{"formula": "BaY2MgO5", "sg": "Pnma, #62", "case": "temperature: 300", "xc": "DFT (r2SCAN)", "highest principal lattice thermal conductivity (LTC) at 300 K from an r2SCAN phonon BTE calculation [W/m-K]": 4.82, "isotropic average of the lattice thermal conductivity tensor at 300 K without isotopic disorder (phonon Boltzmann equation, r2SCAN meta-GGA) [W/m-K]": 4.28, "four-phonon scattering rate of heat-carrying phonons normalized to their total rate at 300 K (Boltzmann equation, r2SCAN functional) [%]": 5.4, "thermal-conductivity-weighted median phonon mean free path at 300 K from r2SCAN BTE calculations [nm]": 48.2, "a-axis lattice thermal conductivity at 300 K (r2SCAN, phonon BTE) [W/m-K]": 4.05, "lattice thermal conductivity along the b axis at 300 K (BTE, r2SCAN) [W/m-K]": 4.82}
{"formula": "Rb3BS3", "sg": "P21/c, #14", "xc": "DFT (r2SCAN)", "highest principal lattice thermal conductivity (LTC) at 300 K from an r2SCAN phonon BTE calculation [W/m-K]": 0.55}
{"formula": "cadmium silicon diphosphide chalcopyrite", "xc": "r2SCAN+rVV10", "highest principal lattice thermal conductivity (LTC) at 300 K from an r2SCAN phonon BTE calculation [W/m-K]": 13.15}
{"formula": "Y2BeAlBO7", "sg": "P21, #4", "xc": "DFT (r2SCAN)", "highest principal lattice thermal conductivity (LTC) at 300 K from an r2SCAN phonon BTE calculation [W/m-K]": 6.12}
{"formula": "Al9Si2O16(BO3)", "sg": "Cm, #8", "xc": "DFT (r2SCAN)", "highest principal lattice thermal conductivity (LTC) at 300 K from an r2SCAN phonon BTE calculation [W/m-K]": 15.98}
{"formula": "MgCd2Te3", "sg": "Imm2, #44", "case": "temperature: 300, grain: 20", "xc": "r2SCAN+rVV10", "highest principal lattice thermal conductivity (LTC) at 300 K from an r2SCAN phonon BTE calculation [W/m-K]": 4.61, "isotropic average of the lattice thermal conductivity tensor at 300 K without isotopic disorder (phonon Boltzmann equation, r2SCAN meta-GGA) [W/m-K]": 4.31, "four-phonon scattering rate of heat-carrying phonons normalized to their total rate at 300 K (Boltzmann equation, r2SCAN functional) [%]": 26.2, "thermal-conductivity-weighted median phonon mean free path at 300 K from r2SCAN BTE calculations [nm]": 163.8, "a-axis lattice thermal conductivity at 300 K (r2SCAN, phonon BTE) [W/m-K]": 4.61, "lattice thermal conductivity along the b axis at 300 K (BTE, r2SCAN) [W/m-K]": 3.98}
{"formula": "Cd6GeO8", "sg": "Fm-3m, #225", "xc": "DFT (r2SCAN)", "highest principal lattice thermal conductivity (LTC) at 300 K from an r2SCAN phonon BTE calculation [W/m-K]": 4.98}
{"formula": "spinel MgRh2O4", "xc": "DFT (r2SCAN)", "highest principal lattice thermal conductivity (LTC) at 300 K from an r2SCAN phonon BTE calculation [W/m-K]": 55.91}
{"formula": "Na2AlRhO4", "sg": "C2/m", "xc": "DFT (r2SCAN)", "highest principal lattice thermal conductivity (LTC) at 300 K from an r2SCAN phonon BTE calculation [W/m-K]": 24.41}
{"formula": "TbCuO2", "sg": "R-3m, #166", "xc": "DFT (r2SCAN)", "highest principal lattice thermal conductivity (LTC) at 300 K from an r2SCAN phonon BTE calculation [W/m-K]": 16.33}
{"formula": "ordered Mg0.5Cd0.5Se", "sg": "Pna21, #33", "case": "temperature: 300", "xc": "DFT (r2SCAN)", "highest principal lattice thermal conductivity (LTC) at 300 K from an r2SCAN phonon BTE calculation [W/m-K]": 5.23, "isotropic average of the lattice thermal conductivity tensor at 300 K without isotopic disorder (phonon Boltzmann equation, r2SCAN meta-GGA) [W/m-K]": 4.88, "four-phonon scattering rate of heat-carrying phonons normalized to their total rate at 300 K (Boltzmann equation, r2SCAN functional) [%]": 17.5, "thermal-conductivity-weighted median phonon mean free path at 300 K from r2SCAN BTE calculations [nm]": 122.0, "a-axis lattice thermal conductivity at 300 K (r2SCAN, phonon BTE) [W/m-K]": 4.44, "lattice thermal conductivity along the b axis at 300 K (BTE, r2SCAN) [W/m-K]": 4.63}
{"formula": "HgGa4As4S", "sg": "Cm", "case": "temperature: 300", "xc": "DFT (r2SCAN)", "highest principal lattice thermal conductivity (LTC) at 300 K from an r2SCAN phonon BTE calculation [W/m-K]": 5.83, "isotropic average of the lattice thermal conductivity tensor at 300 K without isotopic disorder (phonon Boltzmann equation, r2SCAN meta-GGA) [W/m-K]": 4.18, "four-phonon scattering rate of heat-carrying phonons normalized to their total rate at 300 K (Boltzmann equation, r2SCAN functional) [%]": 20.0, "thermal-conductivity-weighted median phonon mean free path at 300 K from r2SCAN BTE calculations [nm]": 26.3, "a-axis lattice thermal conductivity at 300 K (r2SCAN, phonon BTE) [W/m-K]": 3.55, "lattice thermal conductivity along the b axis at 300 K (BTE, r2SCAN) [W/m-K]": 5.83}
{"formula": "InAlTe3", "sg": "Cc, #9", "xc": "DFT (r2SCAN)", "highest principal lattice thermal conductivity (LTC) at 300 K from an r2SCAN phonon BTE calculation [W/m-K]": 3.09}
{"formula": "ZnAl2GeN4", "sg": "Pmn21, #31", "case": "temperature: 300", "xc": "DFT (r2SCAN)", "highest principal lattice thermal conductivity (LTC) at 300 K from an r2SCAN phonon BTE calculation [W/m-K]": 74.00, "isotropic average of the lattice thermal conductivity tensor at 300 K without isotopic disorder (phonon Boltzmann equation, r2SCAN meta-GGA) [W/m-K]": 75.08, "four-phonon scattering rate of heat-carrying phonons normalized to their total rate at 300 K (Boltzmann equation, r2SCAN functional) [%]": 2.6, "thermal-conductivity-weighted median phonon mean free path at 300 K from r2SCAN BTE calculations [nm]": 575.3, "a-axis lattice thermal conductivity at 300 K (r2SCAN, phonon BTE) [W/m-K]": 74.00, "lattice thermal conductivity along the b axis at 300 K (BTE, r2SCAN) [W/m-K]": 63.19}
{"formula": "NaGeIO6", "sg": "P312", "xc": "DFT (r2SCAN)", "highest principal lattice thermal conductivity (LTC) at 300 K from an r2SCAN phonon BTE calculation [W/m-K]": 15.82}
{"formula": "CaAs", "sg": "P-62m, #189", "xc": "r2SCAN+rVV10", "highest principal lattice thermal conductivity (LTC) at 300 K from an r2SCAN phonon BTE calculation [W/m-K]": 5.70}